Calculated properties

hexafluoroacetylacetone (enol) adsorbed on Si(100)-(2×1), with one NH2 and one H on each dimer, and every NH2 on the same side of the row, intact molecule, surface coverage 0.85 nm^-2
functional: HSE06-D3//r2SCAN+rVV10
remark: not checked against measurements; at best metastable, as a reacted form is lower in r2SCAN+rVV10
binding energy to the surface (negative if bound): -0.55 eV

baddeleyite-type hafnia, pair made of a tungsten-on-hafnium substitution and an oxygen-site vacancy, O site of CN 3 (mean O–Hf 2.08 Å), net spin 2 μB at charge +2, 1 μB at charge +1, metastable at charges +2 and +1
functional: r2SCAN + one-dimensional multiphonon theory with HSE06 coupling
remark: other routes probably dominate; such values missed their lab check badly, and real capture can be far faster
direct nonradiative multiphonon electron capture cross section at room temperature, initial charge state +2: 2.4e-19 cm²

amorphous gallium-zinc oxide (2:1 Ga:Zn), O atom (bonded to 2 Ga and 1 Zn; 3.64 Å from the defect) at an O vacancy (charge +2; the missing O was bonded to 2 Ga and 1 Zn; nearest metals Ga at 2.3 Å, Zn at 2.3 Å, Ga at 2.4 Å, Ga at 3.1 Å and Ga at 3.4 Å)
functional: r2SCAN
remark: not checked against measurements; a learned potential made the glass; without the cell's charged background, about 0.2 eV higher per unit of positive charge; with the core hole its sign may differ
initial-state chemical shift of the O 1s binding energy from its mean in the defect-free film: 0.11 eV
initial-state ΔBE(O 1s) vs. the same atom without the defect: 0.39 eV

interstitial H near the interface of HfO2 on Ge(001), 7.0 Å into the Ge from interface 1, the upper (001) face of Ge against HfO2, bonded to 2 Ge at charge +1, bonded to 1 Ge at charge -1, Fermi level at the VBM of Ge, against H2 molecules
functional: HSE06
remark: one site in one model; not checked against measurements
formation energy of the defect with charge q = +1: 1.28 eV
formation energy of the defect with charge q = 0: 1.78 eV
formation energy of the defect with charge q = -1: 1.94 eV

TiSi2 (titanium disilicide) in Cmcm, orthorhombic, tantalum-on-silicon substitution, lowest-energy inequivalent site, rich limits bounded by the elemental phases or spontaneous vacancy formation, competing compounds not considered
functional: optB86b-vdW on r2SCAN geometries
remark: not checked against measurements
heat of solution of bulk tantalum at the Ti-rich limit: 0.37 eV
heat of solution of bulk tantalum at the Si-rich limit: 1.22 eV

hydroxylated wurtzite ZnO(0001), with 5.6 bridging OH per nm², reaction O-Sn(OMe)3* + H2O → O-Sn(OH)(OMe)2* + MeOH (co-reactant's ligand exchange; following O-H* + Sn(OMe)4 → O-Sn(OMe)3* + MeOH; the grafted Sn is bonded to one O and one OH of the surface), 1.08 nm² cell
functional: transition-state theory on RPBE//r2SCAN+rVV10
remark: r2SCAN+rVV10 missed its lab check on barriers; a higher saddle may lie on the way; the barrier may be largely the molecule's release from another site; the polar slab has an unscreened field
log10 of the rate in s⁻¹ per unoccupied site for gas-phase reactant at 1 Torr crossing the barrier at 200 °C: 1.7
log10 of the rate in s⁻¹ per unoccupied site for gas-phase reactant at 1 Torr crossing the barrier at 300 °C: 1.7
log10 of the rate in s⁻¹ per unoccupied site for gas-phase reactant at 1 Torr crossing the barrier at 400 °C: 1.8
log₁₀ of the first-order rate constant for reaction from the adsorbed state, in s⁻¹, at 100 °C: 7.8
log₁₀ of the first-order rate constant for reaction from the adsorbed state, in s⁻¹, at 200 °C: 9.1
log₁₀ of the first-order rate constant for reaction from the adsorbed state, in s⁻¹, at 300 °C: 10.0

amorphous-phase GeSe2, reaction Ge-Se + H2O → Ge-OH + H-Se of one molecule with one Ge-Se bond, one scissile bond of 2.41 Å selected for a low-lying transition state, with 4 Se around the target Ge and 2 Ge around the leaving Se, whose other bond is at 108° to it
functional: r2SCAN+rVV10
remark: not checked against measurements; a learned potential made the glass
energy of the unreacted molecule adjacent to the bond vs. the isolated molecule and guest-free glass: -0.46 eV

CoAl in Pm-3m, under a constant hydrostatic pressure of 4 GPa, in tension along [100], other stresses relaxed, stress and strain counted from the hydrostatic state
functional: r2SCAN
remark: run without spin, though a magnetic state lies lower at the highest stress; past the first instability in r2SCAN
enthalpy change ΔH at a tensile strain of 57.5%: 981.4 meV atom⁻¹
enthalpy change ΔH at a tensile strain of 60%: 1051.5 meV atom⁻¹
enthalpy change ΔH at a tensile strain of 62.5%: 1121.9 meV atom⁻¹
enthalpy change ΔH at a tensile strain of 65%: 1192.3 meV atom⁻¹
enthalpy change ΔH at a tensile strain of 67.5%: 1262.2 meV atom⁻¹
enthalpy change ΔH at a tensile strain of 70%: 1331.3 meV atom⁻¹

zinc-blende gallium arsenide in F-43m, cubic, pair made of an oxygen-on-arsenic substitution and a selenium-on-arsenic substitution, charge +1, spin 1/2, about Cs symmetry, nucleus: Ga with 2 As at 2.46 Å and 1 Se at 2.58 Å, with the most spin
functional: HSE06
remark: this charge is never the stable one
net spin within the atom's Voronoi cell: 0.417 electrons
atomic s spin population ρs (PAW sphere): 0.155 electrons
atomic p spin population ρp (PAW sphere): 0.182 electrons
d-orbital spin population in the atom's PAW sphere: -0.001 electrons

4H-SiC(0001), with one H on each top Si atom, etch step (*C)3Si• + CCl4(g) → (*C)3SiCl + CCl3(g) (the dangling bond taking Cl from CCl4), 0.98 nm² cell
functional: HSE06-D3(BJ)//r2SCAN+rVV10
remark: on the hexagonally stacked one of this polytype's two terraces
calculated band gap of the thin slab before the reaction step, including surface states: 2.21 eV
slab valence band maximum (VBM) including surface states, relative to vacuum, before reaction: -5.63 eV
slab LUMO energy vs. vacuum before the reaction step: -3.42 eV
calculated thin-slab band gap including surface states after the reaction step and removal of any gaseous product: 3.42 eV
highest occupied energy level of the slab relative to vacuum after the reaction step and removal of any gaseous product: -6.67 eV
E_LUMO of the reacted slab (E_vac = 0, any gas product removed): -3.25 eV

ScAl in Pm-3m, cubic, beryllium diffusion via vacancies, substitutional on the Sc site, paired with a Sc vacancy, chemical potentials limited by the elemental phases or spontaneous vacancy formation, competing compounds neglected
functional: RPBE on r2SCAN geometries
remark: the same calculation in r2SCAN missed its lab check; the whole cell distorts, so it may depend on the cell's size; may not be converged with the cell's size; an upper bound; diffusion in real samples may be far faster
Sc-rich activation energy for diffusion via equilibrium vacancies: 2.30 eV
Al-rich activation energy for diffusion via equilibrium vacancies: 1.44 eV

bare Ru(0001), one impact of a neutral 25 eV Cl atom, incident along the normal, on a line that passes 0.77 Å from Ru at the top and 1.30 Å from Ru 2.0 Å below the top, slab at 0 K, depths below the host's highest atom, negative above it
functional: r2SCAN molecular dynamics
remark: one trajectory, not a mean
distance from the impinging particle to its closest neighbor after 0.7 fs of simulation time: 3.40 Å
distance from the impinging particle to its closest neighbor after 5.9 fs of simulation time: 2.79 Å
distance from the impinging particle to its closest neighbor after 11 fs of simulation time: 2.18 Å
distance from the impinging particle to its closest neighbor after 16.3 fs of simulation time: 1.63 Å
distance from the impinging particle to its closest neighbor after 20.2 fs of simulation time: 1.47 Å
distance from the impinging particle to its closest neighbor after 24.1 fs of simulation time: 1.67 Å

Mn segregated to the coincidence interface between Ru(0001) and N-terminated wurtzite AlN(000-1), one solute per 0.76 nm² of interface, lattice-matched at 4:3 surface cells with a 30° twist, mismatch strain of 0.5% and 0.5% taken up by AlN
functional: RPBE
remark: the same calculation in r2SCAN missed its lab check; an idealized interface, with no sites tried inside the AlN
change in ideal work of separation per segregant atom, Rice-Wang thermodynamic model, segregant on the Ru fracture surface (negative if embrittling): 0.11 eV

aqueous cleavage of the Si-O bond of the silicon oxynitride cluster model Si(NH2)(OH)2-OSiH3 by HF2⁻ with NH4⁺, with 3 extra water molecules treated explicitly, 1 mol L⁻¹ preassembled etchant, via an associative pathway
functional: B3LYP-D4/C-PCM
remark: this method missed its lab check; probably overstates the barrier, as another protonated group would leave first; a lower path may exist
Gibbs free energy at 25 °C of the upper point relative to the lower point (points taken from the ωB97M-V barrier): 71.6 kJ mol⁻¹

the reaction H2* + Cl* → HCl* + H* on Ru/Si-terminated CsCl-type RuSi(110) precovered with 8.2 Cl per nm², 0.97 nm² cell
functional: r2SCAN+rVV10//rev-vdW-DF2
remark: the same calculation in rev-vdW-DF2 missed its lab check on clean surfaces' barriers; the layer rearranges into a higher form than its reference, and a lower one may exist; the surface itself rearranges; the layer has a lower arrangement that the search missed; the search may have missed a lower arrangement of the layer
ETS − EIS, with the reactants adsorbed separately as the initial state: 1.12 eV

PtAl2 (platinum dialuminide) in Fm-3m, cubic, zirconium diffusion via vacancies, substitutional on the Al site, paired with an Al vacancy, chemical potentials limited by the elemental phases or spontaneous vacancy formation, competing compounds neglected
functional: optB86b-vdW on r2SCAN geometries
remark: the same calculation in r2SCAN missed its lab check; diffusion in real samples may be far faster
Pt-rich activation energy for diffusion via equilibrium vacancies: 1.77 eV
Al-rich activation energy for diffusion via equilibrium vacancies: 3.10 eV

nitrogen-containing SiO2 on the (001) surface of silicon, Si atom (bonded to 2 N at 1.71 to 1.72 Å and 2 Si at 2.32 to 2.37 Å; bonded to the added N; 1.3 Å into the Si from the interface) at a regular Si-Si bond with added N (charge -1; 1.0 Å into the Si from the interface) in a stack
functional: PBEsol ΔSCF on HSE06 geometries
remark: atoms' shifts narrowly missed their lab check; one small model of the interface; the frozen core made Si's shifts 12% too large in test molecules
ΔBE (Si 2p, same atom, with defect minus without): -0.52 eV
initial-state component of the Si 2p CLS vs. the same atom in the defect-free cell: -0.85 eV
final-state component of the Si 2p CLS vs. the same atom in the defect-free cell: 0.33 eV

gaseous Ge(NH2)4, name: tetraaminogermane
functional: binary-encounter-Bethe (BEB) theory on Hartree-Fock orbitals with an ωB97M-V threshold
remark: this method missed its lab check
maximum total ionisation cross section by electron impact: 13.4 Å²

the reaction Co(CH2CHCH2)(CO)3* → Co(CH2CHCH2)(CO)2* + CO* on Co/Si-terminated CoSi(100) precovered with 2.6 N(CH3)2 per nm², 1.56 nm² cell
functional: rev-vdW-DF2
remark: this method missed its lab check on clean surfaces' barriers
transition-state energy relative to the gas-phase reactant: -1.41 eV

the reaction RhH(CO)4* + O* → RhH(CO)3* + CO2* on Rh(111) precovered with 10.2 O per nm², 1.57 nm² cell
functional: rev-vdW-DF2
remark: the barrier may be too high, as the path starts above the reactants' lowest state
d(Rh–C) at the transition state for the bond being cleaved: 2.04 Å
transition-state C–O distance for the bond being formed: 1.72 Å
ν‡ (magnitude of the imaginary frequency, fixed slab): 361 cm⁻¹
net QTAIM charge on the adsorbate in the transition state: -0.40 e
zero-point vibrational energy correction to the forward reaction barrier: -0.01 eV

amorphous SiCN:H dielectric whose H atomic fraction is 39% (represented by Si36N22C28H54), one CO2 molecule, at one cell's bottleneck, in a ring of 14 Si, 8 C and 6 N atoms, centred 1.98 Å from the nearest atom of the undisturbed glass, closest contact O to H 2.27 Å
functional: r2SCAN+rVV10
remark: the glass is a bond-switching model; for the intact gas, which may also react with the glass
jump length across the barrier: 3.1 Å
maximum displacement of any glass atom between the initial and final states of the hop: 0.7 Å
saddle-point energy of that single hop relative to its higher-energy endpoint (lower-precision settings): 0.05 eV
Em of that single hop from its lower-energy site (coarser settings): 0.63 eV

H interstitial in amorphous In-Ga-Zn-O (In:Ga:Zn = 10:1:1), averaged over samples, EF at the CBM, relative to ½H2
functional: r2SCAN
remark: a learned potential made the glass; the activation energy is too high, to judge by measurements
combined formation (lowest) and long-range migration energy, E_f + Eb, in the +1 charge state: -0.41 eV

(0001)-cut slab of B4 (wurtzite, P63mc) AlN with 2 cationic layers and vacuum on both sides, 2×2 supercell, 3 F⁻ adsorbed on the positive surface and as many H⁺ on the negative surface per 33 Å² cell
functional: r2SCAN+rVV10
remark: not checked against measurements
magnitude of the in-plane cation–anion polar displacement at the film center: 0.000 Å

O on C's site near the interface of SiO2 on the polar faces of 4H-SiC, 0.1 Å into the amorphous SiO2 from interface 2, the C face, (000-1), of 4H-SiC against SiO2, at a site bonded to 4 Si
functional: TASK
remark: one site in one model; the same calculation in HSE06 missed its lab check
defect level (+2/+1) above EV of 4H-SiC: 1.57 eV
defect level (+1/0) above EV of 4H-SiC: 1.67 eV

C (carbon) in Fd-3m, cubic, rhodium on a lattice site, spin magnetic moments of 1 and 0 μB in charge states 0 and -1, respectively
functional: r2SCAN
remark: the spin is unsure; other motions may carry the capture; the carrier changes its orbital on the way; such barriers missed their lab check, and real ones can be far lower
non-radiative electron-capture barrier by Marcus theory, starting from charge state 0: 0.10 eV

bare RuAl(110), C atom (bonded to O and Co, and to Ru of the surface; one of 2 alike) of intact adsorbed dicobalt hexacarbonyl tert-butylacetylene, coverage 1.00 per nm²
functional: r2SCAN ΔSCF on r2SCAN+rVV10 geometries
remark: its lab check passed, but had no case like this; partly dissociated, with a bond stretched by over 18%; at best metastable, as a reacted form is lower
BE(C 1s) relative to the Fermi edge with single-line experimental calibration: 285.22 eV

CuAu-I ordered InGaAs2 in P-4m2, tetragonal, palladium-on-gallium substitution, spin magnetic moments of 0 and 1 μB in charge states +1 and 0, respectively
functional: DD-r2SCAN
remark: such values missed their lab check
lattice relaxation energy in charge state +1, starting from the relaxed structure of charge state 0: 0.05 eV
S (q = +1, from the q = 0 geometry): 2.7
effective phonon energy ħΩ in charge state +1, along the +1/0 configuration coordinate: 13 meV
lattice relaxation energy in charge state 0, starting from the relaxed structure of charge state +1: 0.05 eV
S (q = 0, from the q = +1 geometry): 2.9
effective phonon energy ħΩ in charge state 0, along the +1/0 configuration coordinate: 14 meV

the aqueous cleavage of the Ge-Si bond of Ge(SiH3)(OH)F-SiH3 (a cluster model of SiGe) by water, 3 further explicit waters, in pure water, associative path
functional: ωB97M-V/C-PCM//B3LYP-D4
remark: this method missed its lab check
ΔG(separated reactants → reactant complex) at 25 °C: 16.5 kJ mol⁻¹
free energy of intermediate 1 (adduct) at 25 °C with respect to the separated reactants: 70.9 kJ mol⁻¹
Gibbs free energy of TS2 (Ge–Si bond cleavage) relative to the separated reactants at 25 °C: 166.5 kJ mol⁻¹
Gibbs free energy change at 25 °C from the separated reactants to the second intermediate, with the bond broken and a new group bonded to the central atom: 169.3 kJ mol⁻¹
Gibbs free energy change from the separated reactants to the product complex at 25 °C: -11.4 kJ mol⁻¹

MoI4(a) → MoI3(a) + I(a) on the Mo(110) surface with a preadsorbed silicon density of 10.7 atoms/nm², slab cell with a surface area of 1.12 nm²
functional: optB88-vdW//rev-vdW-DF2
remark: the same calculation in rev-vdW-DF2 missed its lab check on clean surfaces' barriers; an adsorbed state may be short-lived
activation energy from the adsorbed reactant: 0.04 eV

HfF4 (100) surface, top Hf atom (originally bonded to 6 F) carrying 4 tfac (the surface has 4 F fewer; tfac = trifluoroacetylacetonate), 1.52 nm² slab cell
functional: r2SCAN+rVV10
remark: a state may be metastable; crowded by its periodic images
Bader atomic charge of Hf: 2.85 e
total Bader charge of the ligands: -2.53 e
outward displacement of the Hf atom: 1.87 Å
smallest bond length linking the hafnium atom to the surface: 2.15 Å
CN of Hf to the surface (remaining bonds, excluding ligands): 2

W5Si3 (pentatungsten trisilicide) in I4/mcm, tetragonal, in the W5Si3 structure
functional: PBEsol
cell parameter a: 9.599 Å
c: 4.927 Å
experiment: a = 9.645 Å (tetragonal)

free-standing α-Al2O3(0001) slab (corundum, R-3c) with 7 cation layers, subsurface-doped with 1 Sc for Al per 78 Å² cell (second cation layer), 2×2, clean, cell for indices 4.8 × 4.8 × 13.0 Å
functional: r2SCAN+rVV10
remark: not checked against measurements
solution energy (taking up bixbyite Sc2O3 and giving off corundum): 0.932 eV per Sc
change in vacuum-level discontinuity on dopant incorporation (surface near the dopants minus remote surface): -0.11 eV